First-principles data

According to harmonic transition-state theory on r2SCAN+rVV10//rev-vdW-DF2, the reaction SiHF2* → SiHF* + F* on Ru/Si-terminated CsCl-type RuSi(110) (remark: the same calculation in rev-vdW-DF2 missed its lab check on barriers) has a log10(kf/s⁻¹) at 200 °C of -3.0, a log10(kf/s⁻¹) at 300 °C of -0.2, a log10(kf/s⁻¹) at 400 °C of 1.8 and a log10 of the site-normalized backward rate constant in s⁻¹ at unit coverages, 300 °C of 9.6.

At the harmonic transition-state theory on optB88-vdW//rev-vdW-DF2 level, SiCl2 transfer from adsorbed cyclo[CH(SiCl2)CHCHCHCH] to the Si-terminated PtSi(011) surface (indexed with b < a < c) to leave adsorbed Cp (remark: the same calculation in rev-vdW-DF2 missed its lab check on barriers) shows a log10(kf/s⁻¹) at 200 °C of -1.6, a log10(kf/s⁻¹) at 300 °C of 1.0, a log10(kf/s⁻¹) at 400 °C of 2.9 and a log10 of the site-normalized backward rate constant in s⁻¹ at unit coverages, 300 °C of 6.1.

At the harmonic transition-state theory on r2SCAN+rVV10//rev-vdW-DF2 level, the reaction HF* → F* + H* on Ir(211) (remark: the same calculation in rev-vdW-DF2 missed its lab check on barriers) shows a log10(kf/s⁻¹) at 200 °C of 9.9, a log10(kf/s⁻¹) at 300 °C of 10.3, a log10(kf/s⁻¹) at 400 °C of 10.5, a log10 of the site-normalized backward rate constant in s⁻¹ at unit coverages, 300 °C of 1.9 and a log10 of the reactive uptake coefficient per gas-surface collision at T = 300 °C of -0.6.

According to harmonic transition-state theory on RPBE//rev-vdW-DF2, CH3N(C)CH3(ads) → CH3N(C)CH2(ads) + H(ads) on CoAl(110) with mixed Al/Co termination has a log10(kf/s⁻¹) at 200 °C of -2.0, a log10(kf/s⁻¹) at 300 °C of 0.7, a log10(kf/s⁻¹) at 400 °C of 2.5 and a log10 of the site-normalized backward rate constant in s⁻¹ at unit coverages, 300 °C of 3.8.

At the harmonic transition-state theory on r2SCAN+rVV10//rev-vdW-DF2 level, the reaction Ir(acac)(CO)2* → Ir(acac)(CO)* + CO* on Si-terminated IrSi(011) (axes b < a < c) precovered with 6.4 Cl per nm² (1.57 nm² cell, acac: acetylacetonate) (remark: the same calculation in rev-vdW-DF2 missed its lab check on clean surfaces' barriers; the surface itself rearranges; the layer rearranges into a higher form than its reference, and a lower one may exist; may be too fast, as any rise to the separated fragments isn't counted) shows a log10(kf/s⁻¹) at 200 °C of 8.8, a log10(kf/s⁻¹) at 300 °C of 9.5, a log10(kf/s⁻¹) at 400 °C of 10.0 and a log10(sr) at 300 °C, with sr the reactive sticking coefficient without blocking by the layer of 0.0.

According to harmonic transition-state theory on r2SCAN+rVV10//rev-vdW-DF2, the reaction MoH2(EtCp)2* + O* → MoH2(cyclo[C(CH2CH2)CHCHCHCH])(EtCp)* + OH* on Mo(110) (remark: the same calculation in rev-vdW-DF2 missed its lab check on barriers) has a log10 of the forward rate coefficient in s⁻¹ per surface site at 200 °C, for unit coverages of the reactants of -10.9, a log10 of the forward rate coefficient in s⁻¹ per surface site at 300 °C, for unit coverages of the reactants of -6.8, a log10 of the forward rate coefficient in s⁻¹ per surface site at 400 °C, for unit coverages of the reactants of -3.9 and a log10 of the site-normalized backward rate constant in s⁻¹ at unit coverages, 300 °C of -0.9.

According to harmonic transition-state theory on rev-vdW-DF2, the step with initial state cyclo[C(C(CH2)(CH3))CHCHC(CH3)CHCH]* and final state cyclo[C(C(CH)(CH3))CHCHC(CH3)CHCH]* + H* on Ru (10-11) (remark: this method missed its lab check on barriers) has a log10(kf/s⁻¹) at 200 °C of 9.9, a log10(kf/s⁻¹) at 300 °C of 10.5, a log10(kf/s⁻¹) at 400 °C of 10.9, a log10 of the site-normalized backward rate constant in s⁻¹ at unit coverages, 300 °C of 7.4 and a log10 of the reactive uptake coefficient per gas-surface collision at T = 300 °C of 0.0.

At the harmonic transition-state theory on rev-vdW-DF2 level, the elementary step Ti(CH3)2Cl2* + * → Ti(CH3)Cl2* + CH3* on Al-terminated Al3Ti(110) (remark: this method missed its lab check on barriers; the saddle has no imaginary mode on a rigid slab) shows a log10(kf/s⁻¹) at 200 °C of 8.1, a log10(kf/s⁻¹) at 300 °C of 9.2, a log10(kf/s⁻¹) at 400 °C of 9.9 and a log10 of the site-normalized backward rate constant in s⁻¹ at unit coverages, 300 °C of 10.2.

At the harmonic transition-state theory on optB88-vdW//rev-vdW-DF2 level, surface decomposition of SiH3Cl* to SiH2Cl* + H* on the Si termination of tetragonal-phase MoSi2(112) (remark: the same calculation in rev-vdW-DF2 missed its lab check on barriers) shows a log10(kf/s⁻¹) at 200 °C of 7.7, a log10(kf/s⁻¹) at 300 °C of 8.3, a log10(kf/s⁻¹) at 400 °C of 8.8, a log10 of the site-normalized backward rate constant in s⁻¹ at unit coverages, 300 °C of -0.3 and a log10 of the reactive uptake coefficient per gas-surface collision at T = 300 °C of -3.5.

According to harmonic transition-state theory on r2SCAN+rVV10//rev-vdW-DF2, NH3* → NH2* + H* on Rh(111) (remark: the same calculation in rev-vdW-DF2 missed its lab check on barriers; the slab's lower magnetic state isn't used) has a log10(kf/s⁻¹) at 200 °C of -0.8, a log10(kf/s⁻¹) at 300 °C of 1.5, a log10(kf/s⁻¹) at 400 °C of 3.1, a log10 of the site-normalized backward rate constant in s⁻¹ at unit coverages, 300 °C of 1.8 and a log10 of the reactive uptake coefficient per gas-surface collision at T = 300 °C of -3.6.

At the harmonic transition-state theory on rev-vdW-DF2 level, the elementary step *Al(CH3CH(CH2)CH3)3F → *Al(CH3CH(CH2)CH3)3 + *F over the Al-terminated Al3Ta (110) facet (remark: this method missed its lab check on barriers) shows a log10(kf/s⁻¹) at 200 °C of 2.9, a log10(kf/s⁻¹) at 300 °C of 4.8, a log10(kf/s⁻¹) at 400 °C of 6.1 and a log10 of the site-normalized backward rate constant in s⁻¹ at unit coverages, 300 °C of 10.0.

According to harmonic transition-state theory on RPBE//rev-vdW-DF2, the reaction Al(Me-amd)(CH3)* → Al(Me-amd)* + CH3* on Al/Sc-terminated Al3Sc(111) (Me-amd: N,N'-dimethylacetamidinate) has a log10(kf/s⁻¹) at 200 °C of 3.4, a log10(kf/s⁻¹) at 300 °C of 5.0, a log10(kf/s⁻¹) at 400 °C of 6.2 and a log10 of the site-normalized backward rate constant in s⁻¹ at unit coverages, 300 °C of 9.6.